Computed values

cubic GeMn₄S₈(001) surface (F-43m, No. 216), 4.6 Å thick film / r2SCAN / average nearest-neighbor distance ⟨dNN⟩: 2.320 Å / geometric slab thickness excluding atomic radii: 2.834 Å / shortest interatomic distance: 2.286 Å
L12 Co₃V(111) surface, 4.0 Å thick film / PBEsol (remark: doubtful) / average nearest-neighbor distance ⟨dNN⟩: 2.331 Å / geometric slab thickness excluding atomic radii: 1.939 Å / shortest interatomic distance: 2.331 Å
LaPd₄Sn₆, thin film exposing the (001) face, thickness ≈ 10 Å, indices referred to the ordered cell, Ge substituted for the outermost Sn / PBEsol / average nearest-neighbor distance ⟨dNN⟩: 2.633 Å / height difference Δz between the highest and lowest atoms: 8.623 Å / minimum distance d_min from a substitution site to any atom in the rest of the slab: 2.560 Å
Sc4ZrN5 (Immm), (010) surface, 4.5 Å film / r2SCAN / average nearest-neighbor distance ⟨dNN⟩: 2.134 Å / geometric slab thickness excluding atomic radii: 2.169 Å / shortest interatomic distance: 2.065 Å
hexagonal AsSc₂Te(11-20) surface (P6₃/mmc, No. 194), 3.9 Å thick film / r2SCAN / average nearest-neighbor distance ⟨dNN⟩: 2.670 Å / geometric slab thickness excluding atomic radii: 3.067 Å / shortest interatomic distance: 2.600 Å
monoclinic Mo₃Ta₄(100) surface (C2/m, No. 12), 15.2 Å thick film / r2SCAN / average nearest-neighbor distance ⟨dNN⟩: 2.720 Å / geometric slab thickness excluding atomic radii: 14.11 Å / shortest interatomic distance: 2.634 Å
hexagonal Co₆HfSi₆(10-11) surface (P6/mmm, No. 191), 11.0 Å thick film / r2SCAN / average nearest-neighbor distance ⟨dNN⟩: 2.322 Å / geometric slab thickness excluding atomic radii: 9.860 Å / shortest interatomic distance: 2.238 Å
orthorhombic Mn₂NPY(100) surface (Cmcm, No. 63), 7.1 Å thick film / r2SCAN / average nearest-neighbor distance ⟨dNN⟩: 2.078 Å / geometric slab thickness excluding atomic radii: 5.518 Å / shortest interatomic distance: 1.880 Å
tetragonal TeY₅(110) surface (P4/mmm, No. 123), 8.0 Å thick film / r2SCAN / average nearest-neighbor distance ⟨dNN⟩: 3.241 Å / geometric slab thickness excluding atomic radii: 5.905 Å / shortest interatomic distance: 3.140 Å
monoclinic Co₂Ga₃La₃(010) surface (C2/m, No. 12), 6.5 Å thick film / r2SCAN / average nearest-neighbor distance ⟨dNN⟩: 2.460 Å / geometric slab thickness excluding atomic radii: 5.029 Å / shortest interatomic distance: 2.193 Å
hexagonal HfPo(11-20) surface (P6₃/mmc, No. 194), 9.3 Å thick film / r2SCAN / average nearest-neighbor distance ⟨dNN⟩: 2.894 Å / geometric slab thickness excluding atomic radii: 8.138 Å / shortest interatomic distance: 2.780 Å
trigonal Ag₂Al₄CuIr(11-20) surface (P3m1, No. 156), 10.5 Å thick film / r2SCAN / average nearest-neighbor distance ⟨dNN⟩: 2.515 Å / geometric slab thickness excluding atomic radii: 8.962 Å / shortest interatomic distance: 2.353 Å
rhombohedral BaF₆Re(11-20) surface (R-3m, No. 166), 11.2 Å thick film / HSE06 / average nearest-neighbor distance ⟨dNN⟩: 2.055 Å / geometric slab thickness excluding atomic radii: 10.19 Å / shortest interatomic distance: 1.936 Å
CoPt2Pd (R-3m), (11-20) surface, 5.4 Å film / PBEsol / average nearest-neighbor distance ⟨dNN⟩: 2.517 Å / geometric slab thickness excluding atomic radii: 4.100 Å / shortest interatomic distance: 2.381 Å
Pd8InGa2 (Immm), (001) surface, 12.1 Å film / r2SCAN / average nearest-neighbor distance ⟨dNN⟩: 2.588 Å / geometric slab thickness excluding atomic radii: 10.29 Å / shortest interatomic distance: 2.493 Å
trigonal CdI₂ (cadmium iodide) (P-3m1, No. 164), freestanding sheet, 2L / HSE06+D3 / average nearest-neighbor distance ⟨dNN⟩: 3.002 Å / height difference Δz between the highest and lowest atoms: 10.44 Å / mean interlayer distance: 7.025 Å